First-principles data

NbSnS4 [P2/m], 2D sheet, number of layers: 1
functional: PBE+D3(BJ)
heat of formation: -0.66 eV atom⁻¹

Al5InN6 [P31m]
functional: RPBE
remark: doubtful: it includes the strain energy of another functional's geometry
ΔH_mix relative to AlN (P63mc) and InN (P63mc): 24.19 meV atom⁻¹

1T-HfSe2 [P-3m1], 2D sheet, 3-layer stack
functional: LDA
cleavage energy E_cl: 0.24 J/m²

RuBr3 [P6_3/mcm], neutral V(Ru), periodic cell with 24 atoms
functional: PBE
remark: doubtful
DOS within ~0.4 eV of E_F: 0.845 states/eV per atom

MoAl5 [P6_322], (10-10) facet, 4.3 Å thick
functional: PBEsol
DOS within ~0.2 eV of E_F: 0.686 states/eV per atom

MgSn2GeO4, sheet
functional: r2SCAN
frequency of the highest optical mode at Γ in the computed cell: 612.2 1/cm

As2Te3 [C2/m], sheet, 2 layers
functional: HSE06
computed lowest direct band-gap energy E_dir: 0.840 eV
experiment: bulk As2Te3 (C2/m): band gap 1.0 eV (298 K)

aragonite-type PbCO3, (010) facet, 10.3 Å thick
functional: WC
computed E_gap: 3.20 eV
experiment: bulk PbCO3 (Pnma): band gap 4.4 eV

hexagonal WO3 [P6/mmm]
functional: r2SCAN
compression modulus: 194 GPa
experiment: WO3 (P21/c): bulk modulus 27 GPa

ordered Hf0.5Zr0.5O2 [P-4m2], neutral Hf(Zr), 24-atom supercell, elemental reference states
functional: PBE
remark: doubtful: it includes the strain energy of another functional's geometry
formation energy: -0.17 eV

TaRu2Al [P4/mmm], Mo(Ta), 1 out of 8
functional: MACE-MPA-0 (machine-learned potential)
ΔE_sub: 1.24 eV

YScInN3 [Cm]
functional: rSCAN
computed widest band gap in the vicinity of the Fermi level: 1.412 eV
computed highest occupied to lowest unoccupied eigenvalue gap: 1.412 eV